Calculated properties

Crystal; Space group; Case; Theory; Result
Hg4SeSTe2; C2; -; DFT (PBEsol); volume 30.7 Å³/atom
trirutile MgBi2O6; -; (001) surface, 19.6-Å-thick slab; DFT (LDA); electron affinity 6.76 eV